Calculated properties

Q: What does optB88-vdW give for In4GaAsBi4 (R3m)?
A: The D(E) averaged from about 0.2 eV below to about 0.2 eV above E$_F$ is 0.119 states/eV per atom.

Q: What does DFT-LDA give for Au1 Cu4 Li5 (Cmmm, No. 65)?
A: The D(E) averaged from about 0.2 eV below to about 0.2 eV above E$_F$ is 0.307 states/eV per atom.

Q: What does r2SCAN meta-GGA give for C2 Nb3 P2 Ti1 (P3m1, No. 156)?
A: The D(E) averaged from about 0.2 eV below to about 0.2 eV above E$_F$ is 0.262 states/eV per atom.

Q: What does revTPSS give for MnCo2In (Fm-3m)?
A: The D(E) averaged from about 0.2 eV below to about 0.2 eV above E$_F$ is 1.046 states/eV per atom, the average Fermi velocity is 2.077 10⁵ m/s, the spin polarisation of the electronic states near the Fermi level is -11.25 % and the largest local magnetic moment (spin contribution) is 3.079 μB.